Computed values

SrMgSbH in P3m1, temperature: 600, doping: 20; r2SCAN; ratio of the best axis's power factor to that of a mix of grains, with electrons: 1.40
Y2GeI2 in R-3m, temperature: 600, doping: 20; r2SCAN; ratio of the best axis's power factor to that of a mix of grains, with electrons: 1.50